Simulation summary

With DFT (r2SCAN), we obtain for monoclinic In8Au3Sr3 (space group C2/m) a formation energy of -0.5 eV/atom.
With r²SCAN+U, we obtain for hexagonal CsNpO5C (space group P6_3/mmc) a formation energy of -2.6 eV/atom.
With DFT (r2SCAN), we obtain for tetragonal AgScLa (space group P4/nmm) a formation energy of -0.2 eV/atom.
With DFT (r2SCAN), we obtain for tetragonal PtPd15Ni4 (space group P4/mmm) a formation energy of 0.0 eV/atom.
Measurements on NiH0.5 (alloy) find a formation enthalpy of -2.2 kJ/mol (298 K, calorimetry). With DFT (r2SCAN), we obtain for trigonal Ni2H (space group P-3m1) a formation energy of 0.0 eV/atom.
Calculations on Na4Pu3ZrS8 (space group R-3m) with DFT (r2SCAN) yield a formation energy of -1.9 eV/atom.
Calculations on orthorhombic AlZn2BaSi (space group Imm2) with DFT (r2SCAN) yield a formation energy of -0.3 eV/atom.
With DFT (r2SCAN), we obtain for tetragonal Ni4TiZr2Sb4 (space group I-42m) a formation energy of -0.7 eV/atom.